Calculated properties

Within r²SCAN, PtZrSi2 in Pmc2_1 is found to have a density of states within about 0.2 eV of the Fermi level of 0.456 states/eV per atom. ordered W0.875Mo0.125 in C2/m was studied in GGA-PBE, where its density of states within about 0.2 eV of the Fermi level equals 0.492 states/eV per atom. Within DFT-LDA, Pd2TiTaSi4 in Pm (at 5 GPa) is found to have a density of states within about 0.2 eV of the Fermi level of 0.393 states/eV per atom. Within SCAN, NbMo in Cmmm (+1.5% biaxial strain in the (100) plane) is found to have a density of states within about 0.2 eV of the Fermi level of 0.630 states/eV per atom, a mean Fermi velocity of 7.472 10⁵ m/s, an energy relative to the unstrained cell of 9.343 meV/atom and a mean in-plane stress, positive in tension of 5.927 GPa.